Relaxed structures from a DFT study of AlH2 adsorbed on Al/Cu-terminated η2-CuAl(001) (axes b < c < a)

They can include metastable forms and reference structures, such as a clean host or a free molecule. Learned potentials proposed many of the starting structures, and made any amorphous part.

A slab (Al61Cu55H2), relaxed in rev-vdW-DF2 with the first 80 atoms held:
118
Lattice="11.861 0 0 -5.7262 10.3872 0 0 0 27.5" pbc="T T F"
Al 3.222 1.439 6
Cu 5.719 1.651 6.026
Al -0.295 3.516 6
Cu 2.202 3.728 6.026
Al 8.048 5.594 6
Cu -1.315 5.806 6.026
Al 4.531 7.671 6
Cu 7.028 7.883 6.026
Al 1.013 9.749 6
Cu 3.511 9.961 6.026
Al 8.217 1.863 6.053
Al 4.699 3.94 6.053
Al 1.182 6.018 6.053
Al -2.335 8.095 6.053
Al 6.008 10.173 6.053
Cu 1.074 1.818 7.314
Cu 9.417 3.895 7.314
Cu 5.9 5.973 7.314
Cu 2.382 8.05 7.314
Cu -1.135 10.128 7.314
Cu 10.333 1.429 7.399
Cu 6.815 3.507 7.399
Cu 3.298 5.584 7.399
Cu -0.219 7.662 7.399
Cu -3.737 9.739 7.399
Al 5.745 1.694 8.638
Al 2.228 3.772 8.638
Al -1.29 5.849 8.638
Al 7.054 7.926 8.638
Al 3.536 10.004 8.638
Al 2.954 0.985 8.86
Al -0.563 3.063 8.86
Al 7.78 5.14 8.86
Al 4.263 7.217 8.86
Al 0.745 9.295 8.86
Al 0.163 0.276 9.083
Al 8.507 2.353 9.083
Al 4.989 4.431 9.083
Al 1.472 6.508 9.083
Al -2.046 8.586 9.083
Cu 7.436 0.541 10.321
Cu 3.919 2.618 10.321
Cu 0.401 4.696 10.321
Cu -3.116 6.773 10.321
Cu 5.227 8.851 10.321
Cu 4.834 0.152 10.406
Cu 1.317 2.229 10.406
Cu -2.201 4.307 10.406
Cu 6.143 6.384 10.406
Cu 2.625 8.462 10.406
Al 9.552 0.107 11.668
Cu 0.189 0.319 11.694
Al 2.686 0.531 11.72
Al 6.035 2.185 11.668
Cu 8.532 2.397 11.694
Al -0.832 2.608 11.72
Al 2.517 4.262 11.668
Cu 5.015 4.474 11.694
Al 7.512 4.686 11.72
Al -1 6.34 11.668
Cu 1.497 6.551 11.694
Al 3.995 6.763 11.72
Al -4.518 8.417 11.668
Cu -2.02 8.629 11.694
Al 0.477 8.841 11.72
Cu 7.404 0.486 12.982
Cu 3.886 2.564 12.982
Cu 0.369 4.641 12.982
Cu -3.148 6.718 12.982
Cu 5.195 8.796 12.982
Cu 4.802 0.097 13.067
Cu 1.284 2.175 13.067
Cu -2.233 4.252 13.067
Cu 6.111 6.33 13.067
Cu 2.593 8.407 13.067
Al 0.214 0.362 14.305
Al 8.557 2.44 14.305
Al 5.04 4.517 14.305
Al 1.523 6.595 14.305
Al -1.995 8.672 14.305
Al 5.786 1.746 14.545
Al -1.246 5.924 14.522
Al 7.089 7.986 14.535
Al 3.577 10.075 14.519
Al 2.25 3.809 14.579
Al 2.97 1.023 14.725
Al -0.569 3.12 14.737
Al 7.812 5.184 14.737
Al 4.286 7.261 14.74
Al 0.793 9.326 14.745
Cu 10.238 1.292 16.058
Cu 4.191 3.04 16.141
Cu 6.722 3.384 16.055
Cu 3.233 5.434 16.072
Cu -0.304 7.528 16.075
Cu -3.823 9.599 16.068
Cu 7.688 0.978 16.176
Cu 0.655 5.131 16.176
Cu -2.856 7.224 16.177
Cu 5.486 9.288 16.173
Al 0.581 1.016 17.106
Al 8.894 3.056 17.144
Al 1.895 7.2 17.137
Al -1.61 9.34 17.141
Cu 3.033 1.152 17.212
Cu -0.514 3.216 17.245
Cu 7.874 5.296 17.227
Cu 4.351 7.366 17.231
Al 5.383 5.08 17.342
Al -1.526 5.462 17.298
Al 6.801 7.5 17.286
Cu 0.845 9.437 17.255
Al 3.306 9.612 17.297
Al 5.592 1.319 17.445
Al 1.924 3.437 17.463
Al 4.051 3.048 18.846
H 5.012 4.47 18.95
H 5.425 2.021 19.105

A slab (Al61Cu55H2), relaxed in rev-vdW-DF2 with the first 80 atoms held:
118
Lattice="11.861 0 0 -5.7262 10.3872 0 0 0 27.5" pbc="T T F"
Al 3.222 1.439 6
Cu 5.719 1.651 6.026
Al -0.295 3.516 6
Cu 2.202 3.728 6.026
Al 8.048 5.594 6
Cu -1.315 5.806 6.026
Al 4.531 7.671 6
Cu 7.028 7.883 6.026
Al 1.013 9.749 6
Cu 3.511 9.961 6.026
Al 8.217 1.863 6.053
Al 4.699 3.94 6.053
Al 1.182 6.018 6.053
Al -2.335 8.095 6.053
Al 6.008 10.173 6.053
Cu 1.074 1.818 7.314
Cu 9.417 3.895 7.314
Cu 5.9 5.973 7.314
Cu 2.382 8.05 7.314
Cu -1.135 10.128 7.314
Cu 10.333 1.429 7.399
Cu 6.815 3.507 7.399
Cu 3.298 5.584 7.399
Cu -0.219 7.662 7.399
Cu -3.737 9.739 7.399
Al 5.745 1.694 8.638
Al 2.228 3.772 8.638
Al -1.29 5.849 8.638
Al 7.054 7.926 8.638
Al 3.536 10.004 8.638
Al 2.954 0.985 8.86
Al -0.563 3.063 8.86
Al 7.78 5.14 8.86
Al 4.263 7.217 8.86
Al 0.745 9.295 8.86
Al 0.163 0.276 9.083
Al 8.507 2.353 9.083
Al 4.989 4.431 9.083
Al 1.472 6.508 9.083
Al -2.046 8.586 9.083
Cu 7.436 0.541 10.321
Cu 3.919 2.618 10.321
Cu 0.401 4.696 10.321
Cu -3.116 6.773 10.321
Cu 5.227 8.851 10.321
Cu 4.834 0.152 10.406
Cu 1.317 2.229 10.406
Cu -2.201 4.307 10.406
Cu 6.143 6.384 10.406
Cu 2.625 8.462 10.406
Al 9.552 0.107 11.668
Cu 0.189 0.319 11.694
Al 2.686 0.531 11.72
Al 6.035 2.185 11.668
Cu 8.532 2.397 11.694
Al -0.832 2.608 11.72
Al 2.517 4.262 11.668
Cu 5.015 4.474 11.694
Al 7.512 4.686 11.72
Al -1 6.34 11.668
Cu 1.497 6.551 11.694
Al 3.995 6.763 11.72
Al -4.518 8.417 11.668
Cu -2.02 8.629 11.694
Al 0.477 8.841 11.72
Cu 7.404 0.486 12.982
Cu 3.886 2.564 12.982
Cu 0.369 4.641 12.982
Cu -3.148 6.718 12.982
Cu 5.195 8.796 12.982
Cu 4.802 0.097 13.067
Cu 1.284 2.175 13.067
Cu -2.233 4.252 13.067
Cu 6.111 6.33 13.067
Cu 2.593 8.407 13.067
Al 0.214 0.362 14.305
Al 8.557 2.44 14.305
Al 5.04 4.517 14.305
Al 1.523 6.595 14.305
Al -1.995 8.672 14.305
Al -1.246 5.916 14.524
Al 7.09 7.988 14.54
Al 3.574 10.074 14.524
Al 5.777 1.714 14.584
Al 2.23 3.809 14.584
Al -0.577 3.117 14.734
Al 7.811 5.187 14.74
Al 4.289 7.267 14.74
Al 0.799 9.309 14.734
Al 2.983 1.034 14.771
Cu 4.161 3.029 16.046
Cu 6.713 3.392 16.047
Cu 3.247 5.439 16.047
Cu 10.248 1.287 16.064
Cu -0.303 7.518 16.064
Cu -3.818 9.601 16.088
Cu 7.698 0.98 16.18
Cu 0.659 5.137 16.18
Cu -2.865 7.215 16.176
Cu 5.493 9.284 16.176
Al 0.6 1.027 17.117
Al 8.905 3.061 17.124
Al 1.899 7.199 17.124
Al -1.599 9.331 17.117
Cu -0.488 3.221 17.232
Cu 7.853 5.285 17.239
Cu 4.354 7.352 17.239
Cu 0.848 9.437 17.232
Cu 3.063 1.169 17.278
Al -1.529 5.46 17.298
Al 6.793 7.485 17.292
Al 3.311 9.606 17.298
Al 5.338 5.021 17.409
Al 5.604 1.34 17.471
Al 1.985 3.477 17.471
H 4.94 4.348 18.943
Al 4.055 2.85 19.026
H 3.928 2.633 20.603

A slab (Al61Cu55H2), relaxed in rev-vdW-DF2 with the first 80 atoms held:
118
Lattice="11.861 0 0 -5.7262 10.3872 0 0 0 27.5" pbc="T T F"
Al 3.222 1.439 6
Cu 5.719 1.651 6.026
Al -0.295 3.516 6
Cu 2.202 3.728 6.026
Al 8.048 5.594 6
Cu -1.315 5.806 6.026
Al 4.531 7.671 6
Cu 7.028 7.883 6.026
Al 1.013 9.749 6
Cu 3.511 9.961 6.026
Al 8.217 1.863 6.053
Al 4.699 3.94 6.053
Al 1.182 6.018 6.053
Al -2.335 8.095 6.053
Al 6.008 10.173 6.053
Cu 1.074 1.818 7.314
Cu 9.417 3.895 7.314
Cu 5.9 5.973 7.314
Cu 2.382 8.05 7.314
Cu -1.135 10.128 7.314
Cu 10.333 1.429 7.399
Cu 6.815 3.507 7.399
Cu 3.298 5.584 7.399
Cu -0.219 7.662 7.399
Cu -3.737 9.739 7.399
Al 5.745 1.694 8.638
Al 2.228 3.772 8.638
Al -1.29 5.849 8.638
Al 7.054 7.926 8.638
Al 3.536 10.004 8.638
Al 2.954 0.985 8.86
Al -0.563 3.063 8.86
Al 7.78 5.14 8.86
Al 4.263 7.217 8.86
Al 0.745 9.295 8.86
Al 0.163 0.276 9.083
Al 8.507 2.353 9.083
Al 4.989 4.431 9.083
Al 1.472 6.508 9.083
Al -2.046 8.586 9.083
Cu 7.436 0.541 10.321
Cu 3.919 2.618 10.321
Cu 0.401 4.696 10.321
Cu -3.116 6.773 10.321
Cu 5.227 8.851 10.321
Cu 4.834 0.152 10.406
Cu 1.317 2.229 10.406
Cu -2.201 4.307 10.406
Cu 6.143 6.384 10.406
Cu 2.625 8.462 10.406
Al 9.552 0.107 11.668
Cu 0.189 0.319 11.694
Al 2.686 0.531 11.72
Al 6.035 2.185 11.668
Cu 8.532 2.397 11.694
Al -0.832 2.608 11.72
Al 2.517 4.262 11.668
Cu 5.015 4.474 11.694
Al 7.512 4.686 11.72
Al -1 6.34 11.668
Cu 1.497 6.551 11.694
Al 3.995 6.763 11.72
Al -4.518 8.417 11.668
Cu -2.02 8.629 11.694
Al 0.477 8.841 11.72
Cu 7.404 0.486 12.982
Cu 3.886 2.564 12.982
Cu 0.369 4.641 12.982
Cu -3.148 6.718 12.982
Cu 5.195 8.796 12.982
Cu 4.802 0.097 13.067
Cu 1.284 2.175 13.067
Cu -2.233 4.252 13.067
Cu 6.111 6.33 13.067
Cu 2.593 8.407 13.067
Al 0.214 0.362 14.305
Al 8.557 2.44 14.305
Al 5.04 4.517 14.305
Al 1.523 6.595 14.305
Al -1.995 8.672 14.305
Al 5.777 1.766 14.527
Al 2.271 3.835 14.526
Al -1.258 5.913 14.533
Al 7.094 7.99 14.526
Al 3.552 10.01 14.624
Al 7.805 5.191 14.742
Al 4.316 7.225 14.728
Al 0.731 9.344 14.733
Al 2.985 1.04 14.752
Al -0.529 3.112 14.762
Cu 7.683 0.954 16.095
Cu 10.226 1.318 16.106
Cu 6.747 3.365 16.074
Cu 3.205 5.443 16.066
Cu -0.302 7.511 16.074
Cu 5.479 9.285 16.147
Cu -3.811 9.6 16.062
Cu 4.187 3.061 16.169
Cu 0.645 5.12 16.183
Cu -2.858 7.217 16.166
Al 0.645 1.026 17.064
Al 5.409 5.149 17.114
Al 1.903 7.242 17.129
Al -1.613 9.308 17.115
Cu 7.85 5.331 17.243
Cu 4.354 7.37 17.219
Cu 0.833 9.452 17.226
Cu 3.082 1.15 17.254
Al 5.559 1.325 17.321
Cu -0.485 3.199 17.291
Al 2.011 3.398 17.317
Al -1.553 5.427 17.295
Al 6.819 7.572 17.32
Al 8.824 3.08 17.368
Al 3.311 9.627 17.55
Al 10.087 1.211 18.798
H 8.774 2.351 18.958
H 11.054 1.324 20.067
